Simulation summary

| Crystal | Space group | Functional | K0 [GPa] |
|---|---|---|---|
| Al3Hf2Mo | R-3m | DFT-r2SCAN | 147 |